Simulation summary

According to r2SCAN on r2SCAN+rVV10 geometries, a surface O atom (bonded to H and Zr; accepting an H bond from N; 0.8 Å above the adsorbate-free surface's top heavy atom) beside intact adsorbed aniline on hydroxylated m-ZrO<sub>2</sub>(-111) at a bridging OH coverage of 4.5 nm⁻² (coverage 0.75 per nm²) (remark: a bond of the surface opens) has a ground-state Bader charge of O of -1.28 e and a Bader charge of O with the core hole (hole charge included) of -0.79 e.

At the DFT (r2SCAN) level, heavily Sb-doped ZnO (P6₃mc) at a doping level of 5.9×10²⁰ cm⁻³ (1.39% of Zn replaced) (periodic array of neutral dopants, at the undoped r2SCAN lattice, site symmetry 3m, no spin-orbit coupling) (remark: not checked against measurements; another form is close in energy, and other methods may prefer it) shows a Fermi level position above the conduction band edge of the undoped host in the rigid-band approximation (RBA) at the same electron count of 0.869 eV and a DOS at the Fermi level in the rigid-band approximation (undoped host, same electron density) of 1.4e+21 per eV per cm³.

At the DFT (r2SCAN) level, an O atom (bonded to 1 In and 2 Ga; 2.68 Å from the defect) at an O vacancy holding one H (charge -1; as H on metal; the missing O was bonded to 2 In and 1 Zn; nearest metals In at 1.9 Å, In at 2.0 Å, In at 2.6 Å, Ga at 3.2 Å and Ga at 3.3 Å) in amorphous InGaZnO<sub>4</sub> cooled from the melt at 270 K/ps (remark: not checked against measurements; a learned potential made the glass; metals trap two of the electrons, and in HSE06 such forms are almost never as stable as charge +1; includes a lasting rearrangement of the glass; without the cell's charged background, about 0.2 eV higher per unit of positive charge; with the core hole its sign may differ) shows an O 1s BE shift (initial state only) vs. mean O BE of the defect-free film of 0.18 eV and an initial-state O 1s core-level binding energy shift relative to the same atom in the defect-free structure of 0.20 eV.

According to r2SCAN-D4//ωB97X-D3(BJ), the gas-phase dissociative electron attachment e⁻ + Mo(CO)4(NMe3) → Mo(CO)3(NMe3)⁻ + CO (remark: not checked against measurements) has an E<sub>th</sub> (thermochemical, 0 K) of 0.88 eV.

According to rev-vdW-DF2, the reaction AlCpCl2* → AlCl2* + (Cp)* on Al/Ni-terminated NiAl(110) (remark: this method missed its lab check) has an activation barrier relative to the adsorbed reactant of 0.23 eV and a TS energy vs. gas-phase reactant of -1.43 eV.

According to harmonic transition-state theory on r2SCAN+rVV10//rev-vdW-DF2, the reaction SiH3Cl* → SiH2Cl* + H* on Ni/Si-terminated NiSi(111) (remark: the same calculation in rev-vdW-DF2 missed its lab check on barriers; the saddle is mainly another motion than the bond's breaking) has a log10 of the rate constant of the forward reaction in s⁻¹ at 200 °C of 10.2, a log10 of the rate constant of the forward reaction in s⁻¹ at 300 °C of 10.4, a log10 of the rate constant of the forward reaction in s⁻¹ at 400 °C of 10.6, a log10 of the reverse reaction rate per site in s⁻¹ at unit coverages and 300 °C of -1.4 and a log10 of the reactive sticking probability at 300 °C of -1.6.

According to r2SCAN + dilute-defect thermodynamics with r2SCAN vibrations, a Si self-interstitial in TiSi<sub>2</sub> (Cmcm, orthorhombic) (in an open site, not as a dumbbell, lowest such form found) (remark: not checked against measurements) has a base-10 logarithm of the equilibrium number of defects per lattice site at 400 °C in the stoichiometric compound of -29.1, a base-10 logarithm of the equilibrium number of defects per lattice site at 400 °C in off-stoichiometric material with 0.2 at.% excess silicon of -27.0 and a base-10 logarithm of the equilibrium number of defects per lattice site at 400 °C in off-stoichiometric material with 0.2 at.% excess titanium of -33.4.

At the ωB97M-V/SMD//B3LYP-D4 level, the aqueous cleavage of the Sn-O bond of Sn(OH)3-OSn(OH)3 (a cluster model of SnO2) by H2SO4 (3 further explicit waters, etchant at 1 mol/L, its parts already together, a path on which the metal first binds the new group) (remark: this method missed its lab check; in ωB97M-V/SMD it lies below a neighboring minimum, so is no barrier from that side; includes the metal's uptake of water; the metal may hold too few waters; forms with a further bridge, which can be much lower, were left out) shows a free energy of the hydrogen-transfer transition state TS2 with respect to the isolated reactants at 25 °C of -97.3 kJ/mol.

According to transition-state theory on r2SCAN+rVV10, the reaction Si3H8(g) + H* → Si2H5* + SiH4(g) (exchange with a surface group; the molecule's Si atom gives one of its own H atoms to the leaving group, and takes the surface's) at a surface Ge atom on H-terminated Ge(110) (1.36 nm² cell) (remark: not checked against measurements) has a log rate (base 10, s⁻¹ per free site) with the gas at 1 Torr as the initial state, at 300 °C of -11.8, a log rate (base 10, s⁻¹ per free site) with the gas at 1 Torr as the initial state, at 400 °C of -9.9, a log rate (base 10, s⁻¹ per free site) with the gas at 1 Torr as the initial state, at 500 °C of -8.4, a log10 of the rate coefficient in s⁻¹ for crossing the barrier out of the adsorbed state at 300 °C of -3.1, a log10 of the rate coefficient in s⁻¹ for crossing the barrier out of the adsorbed state at 400 °C of -0.9 and a log10 of the rate coefficient in s⁻¹ for crossing the barrier out of the adsorbed state at 500 °C of 0.8.

At the rev-vdW-DF2 level, Si-terminated hexagonal MoSi<sub>2</sub>(10-11) with adsorbed Mo(CH<sub>3</sub>NCH<sub>2</sub>) (remark: this method missed its lab check) shows a formation energy taking Mo(s), CH<sub>4</sub>(g), NH<sub>3</sub>(g) and H<sub>2</sub>(g) as the reference states of 2.04 eV.

At the hybrid DFT (HSE06) level, Ni incorporated on the Si sublattice in 4H-SiC (P6<sub>3</sub>mc, hexagonal) (4H polytype, charge 0, spin 1, on the hexagonal site of Si, about Cs symmetry, nucleus: C with 4 Si at 1.88 to 1.89 Å, 4.75 Å from the atom with the most spin) shows an A<sub>iso</sub>(¹³C) of 5.34 MHz, a b(¹³C) (where A∥ = a + 2b) of 1.16 MHz, a local spin population from Voronoi analysis of 0.020 electrons, an integrated s spin density inside the atomic PAW sphere of 0.002 electrons and a p-projected spin magnetization within the atom's PAW sphere of 0.011 electrons.

At the harmonic transition-state theory on optB88-vdW//rev-vdW-DF2 level, loss of one Cl atom from adsorbed SiCl<sub>3</sub>F to the surface, forming SiCl<sub>2</sub>F* and Cl*, on Si-terminated WSi<sub>2</sub>(112) in the tetragonal phase (remark: the same calculation in rev-vdW-DF2 missed its lab check on barriers; DFT didn't follow the whole path; the saddle is mainly another motion than the bond's breaking) shows a log10 of the rate constant of the forward reaction in s⁻¹ at 200 °C of 8.7, a log10 of the rate constant of the forward reaction in s⁻¹ at 300 °C of 9.3, a log10 of the rate constant of the forward reaction in s⁻¹ at 400 °C of 9.7, a log10 of the reverse reaction rate per site in s⁻¹ at unit coverages and 300 °C of -2.9 and a log10 of the reactive sticking probability at 300 °C of -2.8.

According to r2SCAN + Boltzmann transport with a constant mean free path, LuAgPb (P-62m) (r2SCAN structure) (remark: not checked against measurements) has a transverse orbital magnetoresistance Δρ/ρ at Bλ = 100 T nm (averaged over three axes) of 2.5 %, a transverse orbital magnetoresistance Δρ/ρ at Bλ = 1000 T nm (averaged over three axes) of 94 %, a longitudinal orbital magnetoresistance Δρ/ρ at Bℓ = 100 T nm, averaged over three axes of 0.71 % and a longitudinal orbital magnetoresistance Δρ/ρ at Bℓ = 1000 T nm, averaged over three axes of 15 %.

According to rev-vdW-DF2, the reaction SiF3I* → SiF3* + I* on Si-terminated MnP-type RhSi(011) (axes b < a < c) (remark: not checked against measurements) has an energy change of the surface reaction, each species adsorbed on its own of -1.37 eV.

According to ωB97M-V//ωB97X-D3(BJ), the gas-phase dissociative electron attachment e⁻ + Ga(MeCp)Me2 → Ga(MeCp)Me + CH3⁻ (remark: not checked against measurements) has an E<sub>th</sub> (thermochemical, 0 K) of 3.06 eV.

At the rev-vdW-DF2 level, the reaction MoCl5* → MoCl4* + Cl* on Mo(110) (remark: this method puts whole depositions too far uphill) shows an energy change of the surface reaction, each species adsorbed on its own of -1.35 eV.

According to r2SCAN+rVV10, MeSO3H adsorbed on amorphous Al2O3 with 7.2 OH per nm² (coverage 0.90 per nm², reacted: split into CH3SO3 (on Al) and H (on O), 1 O-H bond opened) (remark: not checked against measurements; one small patch, and a learned potential made the glass; the surface is metastable, as it has a lower form; other products may be lower) has a reactive adsorption energy relative to the gas-phase molecule (negative = exothermic) of -2.24 eV.

According to LDA on PBEsol geometries, randomly placed Al atoms on Ta sites in Al<sub>3</sub>Ta (I4/mmm, tetragonal) (D022 structure, 6.2 per 100 lattice sites, or 25% of the Ta sites) has a Fermi-level DOS per atom of 0.30 states/(eV atom).

According to ωB97M-V/SMD//B3LYP-D4 with no outer waters, aqueous [Hf(HPO4)(H2PO4)(OH)(H2O)3] (pentagonal bipyramidal, singlet, ligand bound by 3 phosphoryl O, protonated at phosphoryl O ×3; ligand, in any protonation state: phosphate) has an E(HOMO) of -10.490 eV, an orbital energy of the possibly diffuse LUMO of 0.491 eV, an implicit solvation energy of -379.1 kJ/mol and a total dipole moment of 31.47 D.

At the hybrid DFT (HSE06) level, a Si atom (bonded to 4 O at 1.56 to 1.88 Å; 2.9 Å from the defect's centre; 4.9 Å into the amorphous SiO2 from the interface) at an O vacancy (charge +2; 4.4 Å into the amorphous SiO2 from the interface) in a stack of amorphous SiO2 on amorphous InGaZnO4 (model 2) (remark: one small model of the interface; not converged with the cell's size) shows a net charge on Si from ground-state IAO population analysis of 1.84 e.

According to optB88-vdW//r2SCAN+rVV10, the reaction Ru(EtCp)2 → C14H17Ru* + H* (by C-H scission; Ru(EtCp)2 = bis(ethylcyclopentadienyl)ruthenium) at a full inhibitor layer of ethanol (bound by EtOH → C2H5O* + ½ H2; 4.7 per nm²), less one molecule per cell, on bare Cu(111) slab (1.48 nm² cell) (remark: not checked against measurements; an unconfirmed saddle; the inhibitors move aside, over an unknown barrier) has an E<sub>TS</sub> − E(separated reactants) of 0.72 eV, an E<sub>a</sub> from the adsorbed state of 1.65 eV and a transition-state destabilization by the inhibitor (positive if raised), inhibited minus uninhibited surface at their respective best sites of 0.54 eV.

At the r2SCAN+rVV10 level, the reaction Ru(tmm)(CO)3 → Ru(tmm)(CO)2* + CO* (Ru(tmm)(CO)3 = tricarbonyl(trimethylenemethane)ruthenium) at a full inhibitor layer of 3-hexyne (bound by hexyne → C6H9* + ½ H2; 3.4 per nm²) on bare Co(0001) slab (1.47 nm² cell) shows a reacting Ru-C distance at the transition state of 2.77 Å and a reacting C-Co distance at the transition state of 3.44 Å.

According to PBE0-D3(BJ) on r2SCAN+rVV10 geometries, the reaction Se-Se + HF → Se-F + H-Se of one molecule with one Se-Se bond in non-crystalline GeSe<sub>2</sub> (at one 2.31 Å bond picked as typical, with the attacked Se bonded to 1 Se and 1 Ge, and the leaving Se to 1 Se and 1 Ge at an angle of 100° to the bond) (remark: a learned potential made the glass; the attacked bond doesn't fully break) has a theoretical E<sub>g</sub> (Γ point, TS) of 2.23 eV and a theoretical HOMO–LUMO gap of the product cell at Γ of 2.20 eV.

According to RPBE on r2SCAN geometries, Li migration by the vacancy mechanism in Ti2N (P42/mnm) (on Ti's site, paired with a vacancy of Ti) (remark: the same calculation in r2SCAN missed its lab check) has an activation energy of diffusion at a fixed vacancy concentration of 1.94 eV.